{"formula": "bare Mo(110)", "case": "surface Mo atom (bonded to 10 Mo, and to O and C of the adsorbate; level with the adsorbate-free surface's top heavy atom; one of 2 alike) beside intact adsorbed Co(CO)3(NO), coverage 0.89 per nm²", "xc": "r2SCAN ΔSCF on r2SCAN+rVV10 geometries", "remark": "its lab check passed, but had no case like this", "Mo 3d5/2 core-level binding energy (CLBE, Fermi-level reference, aligned to one measured peak) [eV]": 227.85, "Mo 3d5/2 binding energy shift relative to the substrate peak [eV]": -0.05, "initial-state term of ΔEB(Mo 3d5/2) relative to the substrate line [eV]": 0.05, "final-state contribution to the Mo 3d5/2 core-level shift relative to the substrate peak [eV]": -0.10}